Computed values

transition-state theory on HSE06-D3(BJ)//r2SCAN+rVV10 gives pentakis(dimethylamido)tantalum adsorbed on a full inhibitor layer of (dimethylamino)trimethylsilane (bound by SiMe3(NMe2) + H* → SiC3H9* + C2H7N; 2.8 per nm²), less one molecule per cell, on amorphous SiO2 with 4.1 OH per 100 Å² of surface (1.45 nm² cell, gas at 10 Pa) (remark: not checked against measurements; one patch of a glass that a learned potential made; the slab has a lower form; with estimated vibrations) a log₁₀ of the equilibrium fractional surface coverage of the undissociated molecule at 250 °C, reactions excluded of -9.0. transition-state theory on r2SCAN+rVV10 gives bis(ethylcyclopentadienyl)ruthenium adsorbed on a full inhibitor layer of trichloro(propyl)silane (bound by Si(nPr)Cl3 → SiC3H7Cl* + 2 Cl*; 1.3 per nm²) on bare Ru(0001) (1.57 nm² cell, gas at 10 Pa) (remark: not checked against measurements; with estimated vibrations) a log₁₀ of the equilibrium fractional surface coverage of the undissociated molecule at 250 °C, reactions excluded of 0.0. transition-state theory on rev-vdW-DF2//r2SCAN+rVV10 gives WF6 adsorbed on a full inhibitor layer of acetylacetone (enol) (bound by Hacac + NH2* → C5H7O2* + NH3; 3.4 per nm²), less one molecule per cell, on amorphous Si3N4 with 4.3 NH2 and 4.3 NH per nm² (1.16 nm² cell, gas at 10 Pa) (remark: not checked against measurements; one patch of a glass that a learned potential made; the slab has a lower form; with estimated vibrations) a log₁₀ of the equilibrium fractional surface coverage of the undissociated molecule at 400 °C, reactions excluded of -9.7. transition-state theory on r2SCAN+rVV10 predicts that HfCl4 adsorbed on a full inhibitor layer of N,N-dimethylaniline (bound by PhNMe2 → C8H10N* + ½ H2; 2.0 per nm²), less one molecule per cell, on W(110) (clean surface) (1.48 nm² cell, gas at 10 Pa) (remark: not checked against measurements; with estimated vibrations) has a log₁₀ of the equilibrium fractional surface coverage of the undissociated molecule at 250 °C, reactions excluded of 0.0.